First-principles data

compound; case; theory; remark; energy of the heaped or upright form less the flat-lying form [eV]
a 4-atom W cluster on bare rutile TiO2(110); unreacted with the surface; r2SCAN+rVV10; "this method missed its lab check; depends on the slab's thickness"; 0.34
6-atom Fe cluster on clean beta-phase Si3N4(0001); before reaction with the surface; r2SCAN+rVV10; "this method missed its lab check; its magnetic state differs between methods; the surface is metastable, as it has a lower form; the flat form isn't level"; 1.03
Rh_4 supported on α-cristobalite SiO2(101) at a surface NH2 coverage of 4.9 nm⁻²; before reaction with the surface; rev-vdW-DF2; "the same calculation in r2SCAN+rVV10 missed its lab check; may include a change of the surface itself; rests on an intact structure that is metastable against reacting with the surface; the surface is metastable, as it has a lower form; the flat form isn't level"; -0.59
5-atom Zn nucleus on an Al(111) substrate; before reaction with the surface; PBEsol; "the same calculation in r2SCAN+rVV10 missed its lab check; a larger cell may hold a lower, longer shape"; 0.40
m-WO3(001)-supported Co_3 cluster (bare support); before reaction with the surface; rev-vdW-DF2; "the same calculation in r2SCAN+rVV10 missed its lab check; may include a change of the surface itself; an atom lies within the surface"; 0.77
6-atom Pd nucleus on an Ir(111) substrate; before reaction with the surface; r2SCAN+rVV10; "this method missed its lab check; a larger cell may hold a lower, longer shape"; 1.19
Ta5 cluster adsorbed on clean RuAl(110); before reaction with the surface; PBEsol; the same calculation in r2SCAN+rVV10 missed its lab check; 0.58
6-atom Re nucleus on an Ag(111) substrate; before reaction with the surface; PBEsol; the same calculation in r2SCAN+rVV10 missed its lab check; -1.52